Compound & Space group & System & Functional & Result \\
\hline
elpasolite Rb$_2$NaGaF$_6$ & - & - & DFT (r2SCAN) & volume 14.7 Å3/atom \\
hexagonal TaNF$_2$ & P6$_3$/mmc, #194 & - & hybrid DFT (HSE06) & computed band gap 1.87 eV \\
Na3CaY3O7 & R3 & ion: Cu, by: interstitial, directions: 1 & HSE06 (on a learned potential's structures, which DFT didn't relax again where its forces were small, with any size correction from that potential's own relaxations, and in HSE06's lattice) & HSE06 diffusion barrier for interstitial copper along the most favourable path 0.72 eV \\
orthorhombic Ir$_5$Si$_3$ & Pbam, #55 & interstitial hydrogen atom (H$_\text{i}$) & DFT (r2SCAN) & E$_b$ of one added H atom -0.87 eV; excess volume of the cell with one added H atom over the pristine cell 6.3 Å3; difference in total cell magnetic moment (with minus without one interstitial H atom) 0.00 Bohr magnetons \\
orthorhombic Mn$_5$Fe$_5$Si$_6$ & Amm2, #38 & - & DFT (r2SCAN) & elongation of the equilibrium crystal habit 1.02; flatness of the minimum-surface-energy crystal shape 1.09; average surface energy γ$_{avg}$ of the Wulff particle 1.99 J m⁻²; formation energy E$_f$ of 5 nm NPs -0.155 eV atom⁻¹; sphericity Ψ of the equilibrium particle shape 0.97 \\
CoMnS2 & I-42d & - & hybrid DFT (HSE06) & computed band gap 2.32 eV \\
rhombohedral Y$_{15}$AuTi$_{15}$MoO$_{56}$ & R-3m, #166 & - & hybrid DFT (HSE06) & computed band gap with SOC 1.69 eV \\
LaTa2Ru3 & P4/mmm & - & DFT (r2SCAN) & volume 17.9 Å3/atom \\
monoclinic ReSi$_3$P$_3$ & Pm, #6 & - & DFT (r2SCAN) & formation energy per atom -0.15 eV atom⁻¹ \\
monoclinic AgScV$_2$O$_7$(100) surface & P2$_1$/c, #14 & slab: large & the study of adsorption in HSE06 (starting from r2SCAN's structures) & H$_2$O adsorption energy (HSE06) -0.98 eV \\
monoclinic AcWO$_4$Cl & P2$_1$/c, #14 & - & an optimally tuned hybrid (PBE-based, with a spin-orbit correction) & computed E$_g$^dir − E$_g$ (optimally tuned hybrid) 0.02 eV \\
Pd6Hg2Sb & Cmmm & (110) surface & DFT (r2SCAN) & γ$_{surf}$ 1.14 J m⁻² \\